r2SCAN+rVV10 run on single Rh atom on suspended pristine single-layer h-BN, 4% biaxial tension applied, adsorbed state, relaxed (remark: this method missed its lab check) finished: distance of the atom from the monolayer mid-plane = 1.89 angstrom